We ran DFT (r2SCAN) on Cu₂C₂N₃H₂Br₂ in C2/c and found that its nearest neighbours (C–H) is 1.08 Å, its nearest neighbours (C–N) is 1.32 Å, its nearest neighbours (Cu–N) is 1.93 Å and its nearest neighbours (Cu–Br) is 2.37 Å.

We ran DFT (r2SCAN) on Na₄Sn₃S₈ in C2/c and found that its distance to the next valence band is 0.00 eV.

We ran DFT (r2SCAN) on Hf₂MoIr in Fm-3m and found that its elastic constant (C11) is 347 GPa, its elastic constant (C12) is 128 GPa and its elastic constant (C44) is 76.4 GPa.

When C18H15NO3 in P-1 is calculated with r2SCAN+rVV10, the field gradient Vzz (N) is 4.32 ×10²¹ V/m², the field gradient's asymmetry (N) is 0.84, the quadrupole coupling size (N) is 2.13 MHz and the highest NQR line (N) is 2.05 MHz.

We ran DFT (r2SCAN) on La₂Sc₂Ge₂H in I4/mmm and found that its field gradient Vzz (H) is -0.51 ×10²¹ V/m², its field gradient's asymmetry (H) is 0.00, its quadrupole coupling size (H) is 0.035 MHz and its highest NQR line (H) is 0.026 MHz.

We ran DFT (r2SCAN) on VCrCo2 in P4/mmm and found that its interband ε2 (3 eV) is 23 and its interband ε2 (5 eV) is 8.5.

We ran r2SCAN+rVV10 on Ba₄AuAsO in Cmcm and found that its elastic constant (C44) is 13.2 GPa, its elastic constant (C55) is 26.2 GPa and its elastic constant (C66) is 13.4 GPa.

We ran DFT (r2SCAN) on Pt₂CuZn₆ in C2/m and found that its mean Bader basin volume (Pt) is 19.9 Å³, its mean Bader basin volume (Cu) is 11.7 Å³ and its mean Bader basin volume (Zn) is 12.0 Å³.